## Sc<sub>3</sub>AuAl<sub>2</sub> (P4/mmm, tetragonal), 197Au Mössbauer spectrum
r2SCAN meta-GGA results
Mössbauer quadrupole splitting of gold: -0.61 mm/s
EFG tensor eigenvalue V<sub>zz</sub> for Au: -5.79 ×10²¹ V/m²
Au-site field-gradient asymmetry parameter: 0.00

## La<sub>2</sub>Ni<sub>3</sub>IrGa<sub>4</sub> (P-4m2, tetragonal), 193Ir Mössbauer spectrum
r2SCAN meta-GGA results
Mössbauer quadrupole splitting of iridium: 1.77 mm/s
EFG tensor eigenvalue V<sub>zz</sub> for Ir: 11.4 ×10²¹ V/m²
Ir-site field-gradient asymmetry parameter: 0.00

## Ca<sub>3</sub>AuGa<sub>3</sub>Ge<sub>2</sub> (P-62m, hexagonal), 197Au Mössbauer spectrum
r2SCAN meta-GGA results
Mössbauer quadrupole splitting of gold: -0.26 mm/s
EFG tensor eigenvalue V<sub>zz</sub> for Au: -2.50 ×10²¹ V/m²
Au-site field-gradient asymmetry parameter: 0.00

## Co<sub>2</sub>Ir (P6/mmm, hexagonal), 193Ir Mössbauer spectrum
r2SCAN meta-GGA results
Mössbauer quadrupole splitting of iridium: -1.13 mm/s
EFG tensor eigenvalue V<sub>zz</sub> for Ir: -7.31 ×10²¹ V/m²
Ir-site field-gradient asymmetry parameter: 0.00

## ZrAuAl (P63mc), 197Au Mössbauer spectrum
r2SCAN meta-GGA results
Mössbauer quadrupole splitting of gold: 0.79 mm/s
EFG tensor eigenvalue V<sub>zz</sub> for Au: 7.44 ×10²¹ V/m²
Au-site field-gradient asymmetry parameter: 0.00

## FeNi₂AuN (#123), Mössbauer hyperfine parameters of 197Au
r2SCAN meta-GGA results
Mössbauer quadrupole splitting of gold: -0.18 mm/s
EFG tensor eigenvalue V<sub>zz</sub> for Au: -1.73 ×10²¹ V/m²
Au-site field-gradient asymmetry parameter: 0.00

## YNi<sub>3</sub>AuB (P6/mmm, hexagonal), 197Au Mössbauer spectrum
r2SCAN meta-GGA results
Mössbauer quadrupole splitting of gold: -2.22 mm/s
EFG tensor eigenvalue V<sub>zz</sub> for Au: -20.9 ×10²¹ V/m²
Au-site field-gradient asymmetry parameter: 0.00

## Ba<sub>2</sub>AuZrS<sub>5</sub> (Cmc2<sub>1</sub>, orthorhombic), 197Au Mössbauer spectrum
r²SCAN+rVV10 results
Mössbauer quadrupole splitting of gold: -3.08 mm/s
EFG tensor eigenvalue V<sub>zz</sub> for Au: -27.4 ×10²¹ V/m²
Au-site field-gradient asymmetry parameter: 0.60

## HfZrAu<sub>2</sub>Ga<sub>2</sub> (P-6m2, hexagonal), 197Au Mössbauer spectrum
r2SCAN meta-GGA results
Mössbauer quadrupole splitting of gold: 0.83 mm/s
EFG tensor eigenvalue V<sub>zz</sub> for Au: 7.81 ×10²¹ V/m²
Au-site field-gradient asymmetry parameter: 0.00

## Ba<sub>2</sub>AuSi<sub>2</sub> (C2/m, monoclinic), 197Au Mössbauer spectrum
r2SCAN meta-GGA results
Mössbauer quadrupole splitting of gold: 5.08 mm/s
EFG tensor eigenvalue V<sub>zz</sub> for Au: 47.8 ×10²¹ V/m²
Au-site field-gradient asymmetry parameter: 0.12

## Sr<sub>8</sub>PtAu<sub>2</sub>N (P2/m, monoclinic), 197Au Mössbauer spectrum
r2SCAN meta-GGA results
Mössbauer quadrupole splitting of gold: -0.18 mm/s
EFG tensor eigenvalue V<sub>zz</sub> for Au: -1.73 ×10²¹ V/m²
Au-site field-gradient asymmetry parameter: 0.18

## MgPd<sub>2</sub>Au (P4/mmm, tetragonal), 197Au Mössbauer spectrum
r2SCAN meta-GGA results
Mössbauer quadrupole splitting of gold: -1.09 mm/s
EFG tensor eigenvalue V<sub>zz</sub> for Au: -10.2 ×10²¹ V/m²
Au-site field-gradient asymmetry parameter: 0.00

## PdAu (C2/m, monoclinic), 197Au Mössbauer spectrum
r2SCAN meta-GGA results
Mössbauer quadrupole splitting of gold: -0.11 mm/s
EFG tensor eigenvalue V<sub>zz</sub> for Au: -0.92 ×10²¹ V/m²
Au-site field-gradient asymmetry parameter: 0.82

## LaAu<sub>2</sub>GaAl (I-4m2, tetragonal), 197Au Mössbauer spectrum
r2SCAN meta-GGA results
Mössbauer quadrupole splitting of gold: 0.16 mm/s
EFG tensor eigenvalue V<sub>zz</sub> for Au: 1.31 ×10²¹ V/m²
Au-site field-gradient asymmetry parameter: 0.99

## Rb<sub>2</sub>TlIrO<sub>4</sub> (I-4m2, tetragonal), 193Ir Mössbauer spectrum
r2SCAN meta-GGA results
Mössbauer quadrupole splitting of iridium: 4.63 mm/s
EFG tensor eigenvalue V<sub>zz</sub> for Ir: 30.0 ×10²¹ V/m²
Ir-site field-gradient asymmetry parameter: 0.00

## SrAu<sub>2</sub>Al (Pnma, orthorhombic), 197Au Mössbauer spectrum
r2SCAN meta-GGA results
Mössbauer quadrupole splitting of gold: 3.44 mm/s
EFG tensor eigenvalue V<sub>zz</sub> for Au: 28.3 ×10²¹ V/m²
Au-site field-gradient asymmetry parameter: 0.96

## Zr<sub>3</sub>NiAu<sub>2</sub>Al<sub>3</sub> (P-62m, hexagonal), 197Au Mössbauer spectrum
r2SCAN meta-GGA results
Mössbauer quadrupole splitting of gold: -1.82 mm/s
EFG tensor eigenvalue V<sub>zz</sub> for Au: -17.1 ×10²¹ V/m²
Au-site field-gradient asymmetry parameter: 0.00

## Sc3IrPd2Sn3 (P-62m), 193Ir Mössbauer spectrum
r2SCAN meta-GGA results
Mössbauer quadrupole splitting of iridium: 4.08 mm/s
EFG tensor eigenvalue V<sub>zz</sub> for Ir: 26.5 ×10²¹ V/m²
Ir-site field-gradient asymmetry parameter: 0.00

## NiRh4Ir2Pt2 (C2/m), 193Ir Mössbauer spectrum
r2SCAN meta-GGA results
Mössbauer quadrupole splitting of iridium: -0.81 mm/s
EFG tensor eigenvalue V<sub>zz</sub> for Ir: -5.19 ×10²¹ V/m²
Ir-site field-gradient asymmetry parameter: 0.32

## Ba<sub>8</sub>Pd<sub>3</sub>Au<sub>2</sub> (Cmmm, orthorhombic), 197Au Mössbauer spectrum
r2SCAN meta-GGA results
Mössbauer quadrupole splitting of gold: 0.29 mm/s
EFG tensor eigenvalue V<sub>zz</sub> for Au: 2.77 ×10²¹ V/m²
Au-site field-gradient asymmetry parameter: 0.10

## EuOsIrSi<sub>2</sub> (I-4m2, tetragonal), 193Ir Mössbauer spectrum
r2SCAN meta-GGA results
Mössbauer quadrupole splitting of iridium: 2.35 mm/s
EFG tensor eigenvalue V<sub>zz</sub> for Ir: 15.2 ×10²¹ V/m²
Ir-site field-gradient asymmetry parameter: 0.00

## Ag<sub>2</sub>AuSnTe<sub>4</sub> (I-42m, tetragonal), 197Au Mössbauer spectrum
r²SCAN+rVV10 results
Mössbauer quadrupole splitting of gold: 0.26 mm/s
EFG tensor eigenvalue V<sub>zz</sub> for Au: 2.44 ×10²¹ V/m²
Au-site field-gradient asymmetry parameter: 0.00

## Pt<sub>3</sub>AuB (R-3m, rhombohedral), 197Au Mössbauer spectrum
r2SCAN meta-GGA results
Mössbauer quadrupole splitting of gold: 1.49 mm/s
EFG tensor eigenvalue V<sub>zz</sub> for Au: 14.1 ×10²¹ V/m²
Au-site field-gradient asymmetry parameter: 0.00

## Na3IrH6 (Pnma), 193Ir Mössbauer spectrum
r2SCAN meta-GGA results
Mössbauer quadrupole splitting of iridium: 0.61 mm/s
EFG tensor eigenvalue V<sub>zz</sub> for Ir: 3.78 ×10²¹ V/m²
Ir-site field-gradient asymmetry parameter: 0.49

## YAlIrO<sub>6</sub> (P-31c, trigonal), 193Ir Mössbauer spectrum
r2SCAN meta-GGA results
Mössbauer quadrupole splitting of iridium: 0.81 mm/s
EFG tensor eigenvalue V<sub>zz</sub> for Ir: 5.24 ×10²¹ V/m²
Ir-site field-gradient asymmetry parameter: 0.18

## Sr<sub>2</sub>IrCuN (P4/mmm, tetragonal), 193Ir Mössbauer spectrum
r2SCAN meta-GGA results
Mössbauer quadrupole splitting of iridium: -8.61 mm/s
EFG tensor eigenvalue V<sub>zz</sub> for Ir: -55.8 ×10²¹ V/m²
Ir-site field-gradient asymmetry parameter: 0.00

## Cs<sub>2</sub>AuF<sub>6</sub> (C2/m, monoclinic), 197Au Mössbauer spectrum
r2SCAN meta-GGA results
Mössbauer quadrupole splitting of gold: -2.79 mm/s
EFG tensor eigenvalue V<sub>zz</sub> for Au: -26.3 ×10²¹ V/m²
Au-site field-gradient asymmetry parameter: 0.06

## CsHg<sub>2</sub>AuCl<sub>8</sub> (P-1, triclinic), 197Au Mössbauer spectrum
r²SCAN+rVV10 results
Mössbauer quadrupole splitting of gold: -0.81 mm/s
EFG tensor eigenvalue V<sub>zz</sub> for Au: -7.56 ×10²¹ V/m²
Au-site field-gradient asymmetry parameter: 0.15

## Sc<sub>4</sub>IrPd<sub>2</sub>Ag (R-3m, rhombohedral), 193Ir Mössbauer spectrum
r2SCAN meta-GGA results
Mössbauer quadrupole splitting of iridium: 0.82 mm/s
EFG tensor eigenvalue V<sub>zz</sub> for Ir: 5.29 ×10²¹ V/m²
Ir-site field-gradient asymmetry parameter: 0.00

## Ag2Au (Cmcm), 197Au Mössbauer spectrum
r2SCAN meta-GGA results
Mössbauer quadrupole splitting of gold: -0.17 mm/s
EFG tensor eigenvalue V<sub>zz</sub> for Au: -1.57 ×10²¹ V/m²
Au-site field-gradient asymmetry parameter: 0.39

## YbRuIrGe<sub>2</sub> (I-4m2, tetragonal), 193Ir Mössbauer spectrum
r2SCAN meta-GGA results
Mössbauer quadrupole splitting of iridium: 1.85 mm/s
EFG tensor eigenvalue V<sub>zz</sub> for Ir: 12.0 ×10²¹ V/m²
Ir-site field-gradient asymmetry parameter: 0.00

## Co<sub>5</sub>Ir (Amm2, orthorhombic), 193Ir Mössbauer spectrum
r2SCAN meta-GGA results
Mössbauer quadrupole splitting of iridium: 0.93 mm/s
EFG tensor eigenvalue V<sub>zz</sub> for Ir: 5.61 ×10²¹ V/m²
Ir-site field-gradient asymmetry parameter: 0.66